Calculated properties

Formula & Space group & Case & Method & Remark & Result \\
\hline
orthorhombic TiAu$_6$Al$_6$ & Immm, no. 71 & - & EAM (force field) & doubtful: it relaxed to a cell whose proportions differ from the given one's by over 8% & isotropic shear modulus μ (Hill approximation) 23.92 GPa; aggregate Young's modulus Y (VRH) 66.63 GPa; ν (Hill average) 0.393; longitudinal sound velocity v$_l$ (polycrystalline) 3.760 km/s; aggregate shear-wave velocity V$_S$ 1.581 km/s; Debye temperature from elastic constants 201.0 K \\
tetragonal SrPbTe$_2$ & P4/mmm, no. 123 & - & PET-OMAD-S (machine-learned potential) & - & isotropic shear modulus μ (Hill approximation) 19.58 GPa; aggregate Young's modulus Y (VRH) 50.06 GPa; single-crystal elastic constant C11 63.80 GPa; single-crystal elastic constant C12 40.20 GPa; single-crystal elastic constant C13 8.60 GPa; single-crystal elastic constant C33 96.87 GPa \\
Fe4Ir2GaGe & P-4m2 & - & PET-OMat-S (machine-learned potential) & - & isotropic shear modulus μ (Hill approximation) 57.78 GPa; aggregate Young's modulus Y (VRH) 155.9 GPa; single-crystal elastic constant C11 278.7 GPa; single-crystal elastic constant C12 84.43 GPa; single-crystal elastic constant C13 154.3 GPa; single-crystal elastic constant C33 209.7 GPa \\
rhombohedral Ca$_2$Ni$_3$As & R$\bar{3}$m, no. 166 & - & PET-OMat-S (machine-learned potential) & - & isotropic shear modulus μ (Hill approximation) 36.57 GPa; aggregate Young's modulus Y (VRH) 95.77 GPa; single-crystal elastic constant C11 152.7 GPa; single-crystal elastic constant C12 50.21 GPa; single-crystal elastic constant C13 55.51 GPa; single-crystal elastic constant C33 127.5 GPa \\
CoInCu4 & Pm & - & MACE-MPA-0 (machine-learned potential) & - & isotropic shear modulus μ (Hill approximation) 29.33 GPa; aggregate Young's modulus Y (VRH) 81.32 GPa; ν (Hill average) 0.386; longitudinal sound velocity v$_l$ (polycrystalline) 4.238 km/s; aggregate shear-wave velocity V$_S$ 1.824 km/s; Debye temperature from elastic constants 258.1 K \\
Mg3La4Ag & P4/mmm & - & PET-MAD-S 1.6 (machine-learned potential) & - & isotropic shear modulus μ (Hill approximation) 8.84 GPa; aggregate Young's modulus Y (VRH) 24.48 GPa; single-crystal elastic constant C11 39.34 GPa; single-crystal elastic constant C12 36.89 GPa; single-crystal elastic constant C13 33.41 GPa; single-crystal elastic constant C33 35.79 GPa \\
orthorhombic Rb$_2$TlBr$_3$ & Immm, no. 71 & - & PET-OMat-S (machine-learned potential) & - & isotropic shear modulus μ (Hill approximation) 6.36 GPa; aggregate Young's modulus Y (VRH) 16.38 GPa; ν (Hill average) 0.288; longitudinal sound velocity v$_l$ (polycrystalline) 2.287 km/s; aggregate shear-wave velocity V$_S$ 1.248 km/s; Debye temperature from elastic constants 119.5 K \\
tetragonal AuHg$_2$GaTe$_4$ & I$\bar{4}$2m, no. 121 & - & PET-OMat-S (machine-learned potential) & - & isotropic shear modulus μ (Hill approximation) 16.22 GPa; aggregate Young's modulus Y (VRH) 42.50 GPa; single-crystal elastic constant C11 51.32 GPa; single-crystal elastic constant C12 30.61 GPa; single-crystal elastic constant C13 30.88 GPa; single-crystal elastic constant C33 48.13 GPa \\
ZrS2 & P63mc & on the lattice of ZrSe2 & rVV10 & - & isotropic shear modulus μ (Hill approximation) 13.77 GPa; aggregate Young's modulus Y (VRH) 31.64 GPa; single-crystal elastic constant C11 99.30 GPa; single-crystal elastic constant C12 13.87 GPa; single-crystal elastic constant C13 -1.18 GPa \\
tetragonal Ag$_8$Fe & I4/mmm, no. 139 & - & SevenNet-l3i5 (machine-learned potential) & not the ground state & isotropic shear modulus μ (Hill approximation) 26.73 GPa; aggregate Young's modulus Y (VRH) 73.89 GPa; single-crystal elastic constant C11 150.4 GPa; single-crystal elastic constant C12 70.73 GPa; single-crystal elastic constant C13 93.14 GPa; single-crystal elastic constant C33 125.5 GPa \\
trigonal NaMgAsI$_6$ & P312, no. 149 & - & SevenNet-l3i5+D3(BJ) (machine-learned potential) & - & isotropic shear modulus μ (Hill approximation) 9.33 GPa; aggregate Young's modulus Y (VRH) 24.55 GPa; single-crystal elastic constant C11 38.48 GPa; single-crystal elastic constant C12 17.76 GPa; single-crystal elastic constant C13 14.03 GPa; single-crystal elastic constant C33 32.69 GPa \\
ZrP2O6H2 & P-3m1 & - & SevenNet-0+D3(BJ) (machine-learned potential) & - & isotropic shear modulus μ (Hill approximation) 30.97 GPa; aggregate Young's modulus Y (VRH) 75.35 GPa; single-crystal elastic constant C11 165.2 GPa; single-crystal elastic constant C12 57.87 GPa; single-crystal elastic constant C13 19.42 GPa; single-crystal elastic constant C33 28.02 GPa \\
tetragonal TiCo$_4$Al$_3$ & I4/mmm, no. 139 & - & PET-OMat-S (machine-learned potential) & - & isotropic shear modulus μ (Hill approximation) 76.76 GPa; aggregate Young's modulus Y (VRH) 201.3 GPa; single-crystal elastic constant C11 316.4 GPa; single-crystal elastic constant C12 64.00 GPa; single-crystal elastic constant C13 149.4 GPa; single-crystal elastic constant C33 238.5 GPa \\
trigonal Ba$_2$CdS$_3$ & P$\bar{3}$m1, no. 164 & - & r²SCAN & - & isotropic shear modulus μ (Hill approximation) 13.70 GPa; aggregate Young's modulus Y (VRH) 37.84 GPa; single-crystal elastic constant C11 67.23 GPa; single-crystal elastic constant C12 52.37 GPa; single-crystal elastic constant C13 39.15 GPa \\
hexagonal Mn$_2$Mo & P6$_3$/mmc, no. 194 & - & SevenNet-0 (machine-learned potential) & - & isotropic shear modulus μ (Hill approximation) 44.12 GPa; aggregate Young's modulus Y (VRH) 124.4 GPa; single-crystal elastic constant C11 291.3 GPa; single-crystal elastic constant C12 189.3 GPa; single-crystal elastic constant C13 201.1 GPa; single-crystal elastic constant C33 291.4 GPa \\
cubic NiP2 & Pa-3 & - & PET-MAD-S 1.6 (machine-learned potential) & - & isotropic shear modulus μ (Hill approximation) 85.61 GPa; aggregate Young's modulus Y (VRH) 216.3 GPa; single-crystal elastic constant C11 313.5 GPa; single-crystal elastic constant C12 71.95 GPa; single-crystal elastic constant C44 67.81 GPa; ν (Hill average) 0.264 \\
orthorhombic Cu$_2$HgGeSe$_3$Te & Amm2, no. 38 & - & PET-MAD-S 1.6 (machine-learned potential) & - & isotropic shear modulus μ (Hill approximation) 21.63 GPa; aggregate Young's modulus Y (VRH) 57.51 GPa; highest zone-center phonon frequency of the computed cell 253.5 cm^-1; ΔE vs. Cm order 5.436 meV per atom; ν (Hill average) 0.329; longitudinal sound velocity v$_l$ (polycrystalline) 3.629 km/s \\
tetragonal ZrPd & P4/nmm, no. 129 & lattice parameters set to NbPd values & PET-MAD-S 1.6 (machine-learned potential) & - & isotropic shear modulus μ (Hill approximation) 47.46 GPa; aggregate Young's modulus Y (VRH) 130.2 GPa; single-crystal elastic constant C11 186.7 GPa; single-crystal elastic constant C12 165.5 GPa; single-crystal elastic constant C13 147.8 GPa; single-crystal elastic constant C33 234.1 GPa \\
RbCuC2 & P42/mmc & - & r²SCAN & - & isotropic shear modulus μ (Hill approximation) 13.99 GPa; aggregate Young's modulus Y (VRH) 36.47 GPa; single-crystal elastic constant C11 171.5 GPa; single-crystal elastic constant C12 4.35 GPa; single-crystal elastic constant C13 8.53 GPa \\
monoclinic Na$_4$Ba$_2$SrCaBi$_4$ & C2/m, no. 12 & - & SevenNet-0 (machine-learned potential) & - & isotropic shear modulus μ (Hill approximation) 9.68 GPa; aggregate Young's modulus Y (VRH) 25.31 GPa; ν (Hill average) 0.307; longitudinal sound velocity v$_l$ (polycrystalline) 2.547 km/s; aggregate shear-wave velocity V$_S$ 1.344 km/s; Debye temperature from elastic constants 137.6 K \\
orthorhombic Fe$_3$Pt$_2$PdNi$_6$ & Pmm2, no. 25 & - & EAM (force field) & - & isotropic shear modulus μ (Hill approximation) 54.66 GPa; aggregate Young's modulus Y (VRH) 147.9 GPa; ν (Hill average) 0.353; longitudinal sound velocity v$_l$ (polycrystalline) 4.507 km/s; aggregate shear-wave velocity V$_S$ 2.149 km/s; Debye temperature from elastic constants 315.4 K \\
orthorhombic CsCaClBr$_2$ & Cmcm, no. 63 & - & PET-MAD-S 1.6 (machine-learned potential) & - & isotropic shear modulus μ (Hill approximation) 10.70 GPa; aggregate Young's modulus Y (VRH) 27.39 GPa; ν (Hill average) 0.281; longitudinal sound velocity v$_l$ (polycrystalline) 3.158 km/s; aggregate shear-wave velocity V$_S$ 1.744 km/s; Debye temperature from elastic constants 177.3 K \\
Bi$_{4}$IrCo$_{3}$Ti$_{4}$ & P$\bar{4}$3m & - & PET-OMat-S (machine-learned potential) & - & isotropic shear modulus μ (Hill approximation) 54.26 GPa; aggregate Young's modulus Y (VRH) 142.3 GPa; single-crystal elastic constant C11 216.0 GPa; single-crystal elastic constant C12 80.36 GPa; single-crystal elastic constant C44 46.72 GPa; ν (Hill average) 0.311 \\
hexagonal LuCl$_3$ (lutetium chloride) & P6$_3$/m, no. 176 & - & r²SCAN & doubtful: the cell is unstable against strain in DFT & isotropic shear modulus μ (Hill approximation) 9.45 GPa; aggregate Young's modulus Y (VRH) 24.00 GPa; single-crystal elastic constant C11 13.15 GPa; single-crystal elastic constant C12 8.18 GPa; single-crystal elastic constant C13 20.46 GPa; single-crystal elastic constant C33 104.6 GPa \\